[r2SCAN+rVV10] monoclinic Na3GeTe3 (C2/c, No. 15), (0 1 0) facet: ionization energy = 4.14 eV
[HSE] LiSbTeO6 (R3): computed minimum vertical gap between the valence and conduction bands = 3.24 eV, computed energy gap including spin-orbit interaction = 3.22 eV
[r²SCAN] tetragonal LaVO4 (I4_1/a, No. 88), (1 1 4) facet: surface energy per unit area = 0.85 J/m2
[r2SCAN+rVV10] Cu2MgSiSe4 (I-4): donor level depth EC − ED (hydrogenic model) = 27.7 meV, aB* of a hydrogen-like donor = 28.3 Å, static permittivity εs in the screened Coulomb potential of a point charge = 9.2